DFT results

Task: estimate the HSE06 ΔSCF on r²SCAN+rVV10 geometries result for a surface Al atom (bonded to 5 O, and to Cl of the adsorbate; 1.9 Å below the adsorbate-free surface's top heavy atom) beside intact adsorbed InCl3 on OH-terminated amorphous Al$_{2}$O$_{3}$ (7.2 OH nm⁻²) (surface coverage 0.90 nm⁻²) (remark: its lab check passed, but had no case like this; one small patch, and a learned potential made the glass; the surface is metastable, as it has a lower form; its calibration, in a metal, may not carry over; a bond of the surface opens).
Answer: Al 2p3/2 BE (vs. E$_{vac}$ of the adsorbate-free surface, one-point calibration to experiment) 79.81 eV